DFT results

compound	space group	system	functional	remark	result
CrNiTe2	P-3m1	-	SevenNet-l3i5 (machine-learned potential)	-	shear modulus (Hill average) 17.58 GPa; Young's modulus (Hill average) 48.87 GPa; elastic constant C11 92.79 GPa; elastic constant C12 53.52 GPa; elastic constant C13 65.02 GPa; elastic constant C33 124.3 GPa
Pb2SrHfO6	Fm-3m	-	DFT-PBE	-	density of states within about 0.2 eV of the Fermi level 1.276 states/eV per atom
Sc2InN3	P-3m1	(0001) biaxial strain, ε = +1.2%	DFT-PBE	-	strain normal to the (0001) plane -0.586 %
TiCo2PtSi4	Pm	-	PET-OMat-S (machine-learned potential)	without LO-TO splitting	top optical phonon 407 cm-1